First-principles data

Mg substituting for Al at the Σ5 (310)[001] symmetric tilt grain boundary in RuAl with the CsCl structure, area per solute atom of 0.84 nm²
functional: DFT-PBEsol
remark: not checked against measurements
ΔE_seg for the lowest-energy segregation site, bulk RuAl substitutional reference (negative = attractive): -1.05 eV

P substituting for Al at the metastable form of the coincidence interface of RuAl(110) with O-terminated α-quartz SiO2(0001), areal solute density 1/1.26 nm⁻², commensurate 10:6 surface cells, θ = 0°, ε(SiO2) = 1.1%, -1%
functional: DFT-PBEsol
remark: not checked against measurements; an idealized interface, with no sites tried inside the SiO2; the partner has distorted; the clean interface may be only metastable; the interface was relaxed in a higher electronic state
ΔE_seg for the lowest-energy segregation site, bulk RuAl substitutional reference (negative = attractive): -0.43 eV

chlorine on Ru sites in the RuAl(110) / Si-terminated 3C-SiC(111) coincidence interface, areal solute density 1/1.64 nm⁻², commensurate 13:20 surface cells, θ = 16.1°, ε(SiC) = 0.8%, -1.3%
functional: DFT-r2SCAN
remark: not checked against measurements; an idealized interface, with no sites tried inside the SiC; the host has moments that may be an artifact
ΔE_seg for the lowest-energy segregation site, bulk RuAl substitutional reference (negative = attractive): -1.89 eV

Cl occupying Al sites at the coincidence-lattice interface of RuAl(110) against N-terminated TiN(111), areal solute density 1/1.64 nm⁻², commensurate 13:21 surface cells, θ = 11.3°, ε(TiN) = 1.7%, -1.2%
functional: DFT-r2SCAN
remark: not checked against measurements; an idealized interface, with no sites tried inside the TiN
ΔE_seg for the lowest-energy segregation site, bulk RuAl substitutional reference (negative = attractive): -1.31 eV